Computed values

crystal; case; functional; remark; result
amorphous Si3N4 with 4.3 NH2 and 4.3 NH per nm²; "reaction N-H* + MoO2Cl2 → N-MoO2Cl* + HCl at a full inhibitor layer of pinacolborane (bound by HBpin + H* → BC6H12O2* + H2; 1.7 per nm²), 1.16 nm² cell"; r2SCAN+rVV10; "an unconfirmed saddle; one patch of a glass that a learned potential made; the slab has a lower form"; "interatomic distance between the reacting molybdenum and nitrogen atoms at the transition state 2.10 Å; interatomic distance between the reacting nitrogen and hydrogen atoms at the transition state 1.71 Å; interatomic distance between the reacting molybdenum and chlorine atoms at the transition state 2.77 Å; interatomic distance between the reacting hydrogen and chlorine atoms at the transition state 1.38 Å"
TiN (100), bare; "reaction [C6H6N]* + MoOCl4 → Cl* + [C6H6N]MoOCl3 at a full inhibitor layer of aniline (bound by aniline → C6H6N* + ½ H2; 4.5 per nm²), 1.78 nm² surface unit cell"; r2SCAN+rVV10; "an unconfirmed saddle; other bonds change too"; "interatomic distance between the reacting molybdenum and nitrogen atoms at the transition state 2.78 Å; interatomic distance between the reacting chlorine and titanium atoms at the transition state 2.46 Å; interatomic distance between the reacting molybdenum and chlorine atoms at the transition state 2.46 Å"